DFT results

aqueous cleavage of the Sb-O bond of Sb(OH)2-OSb(OH)2 (a cluster model of the native oxide of a III-V compound of Sb) by HF with H3O⁺, 3 extra explicit H2O, [preassociated etchant] = 1 M, associative mechanism / LC-ωPBE-D3(BJ)/SMD//B3LYP-D4 (remark: this method missed its lab check; rough, as its top isn't a saddle) / Gibbs free energy of activation ΔG‡ at 25 °C for the greatest climb from the reactants or any previously reached minimum 19.7 kJ/mol / log10 k (Eyring, per bond, k in s⁻¹, 25 °C, 1 M preassociated etchant) 9.3